| Formula | Functional | Remark | Result |
|---|---|---|---|
| ZrTe2/monolayer PdS2 | r2SCAN+rVV10 with HSE06 band edges | this method failed a lab check: a barrier's change between two contacts, against spectra | electron injection barrier 0.989 eV; hole injection barrier 1.248 eV |
| β-Ga2O3(001)/PtIn2 interface | r2SCAN with HSE06 band edges | this method failed its lab check | electron injection barrier 1.31 eV; hole injection barrier 2.87 eV |
| ZnO(0001)/LaTe interface | r2SCAN with HSE06 band edges | this method failed its lab check | electron injection barrier -1.16 eV; hole injection barrier 3.66 eV |
| Fd-3m ScNi2(110) on Pm-3m SrTiO3(110) | r2SCAN+rVV10 with HSE06 band edges | this method failed a lab check: a barrier's change between two metals on one substrate | electron injection barrier 0.09 eV; hole injection barrier 3.24 eV |
| 4H-SiC(000-1)/Ag3Sn interface | r2SCAN with HSE06 band edges | this method failed its lab check | electron injection barrier 2.65 eV; hole injection barrier 0.49 eV |
| BeO(10-10) with a BaAg2(011) overlayer | r2SCAN+rVV10 with HSE06 band edges | this method failed a lab check: a barrier's change between two metals on one substrate | electron injection barrier 4.07 eV; hole injection barrier 5.53 eV |
| film of Ni(111) on lithiophosphate-structured Li3PO4(010) | r2SCAN+rVV10 with HSE06 band edges | - | electron injection barrier 4.48 eV |
| Si(111)/Ta5Si3 interface, with Be segregation | r2SCAN with HSE06 band edges | this method failed its lab check | electron injection barrier 0.46 eV; hole injection barrier 0.66 eV |
| Mo(110) on TiO2(001) (anatase structure) | r2SCAN+rVV10 with HSE06 band edges | - | electron injection barrier 0.10 eV |
| Si(111)/TiSi interface, with P segregation | r2SCAN with HSE06 band edges | this method failed its lab check | electron injection barrier 0.34 eV; hole injection barrier 0.78 eV |
| AuAl2(111)/monolayer ZrS3 | r2SCAN+rVV10 with HSE06 band edges | the sheet didn't stay whole; this method failed a lab check: a barrier's change between two contacts, against spectra | electron injection barrier 0.339 eV; hole injection barrier 1.685 eV |
| Ir(111) on B2O3(01−11) (trigonal boria structure) | r2SCAN+rVV10 with HSE06 band edges | - | electron injection barrier 4.10 eV |